crystal; symmetry; theory; result
La2AuC2; C2/c; DFT (r2SCAN); mean atomic volume 22 Å³ per atom
Al2Ir2NiTi2Mg; P-4m2; DFT (r2SCAN); "electric field gradient Vzz at Mg 0.21 ×10²¹ V/m²; electric field gradient asymmetry η at the magnesium nucleus 0.02; magnitude of CQ(Mg) 1.03 MHz; highest NQR transition frequency for Mg 0.309 MHz; electric field gradient Vzz at Ti -1.35 ×10²¹ V/m²; electric field gradient asymmetry η at the titanium nucleus 0.67"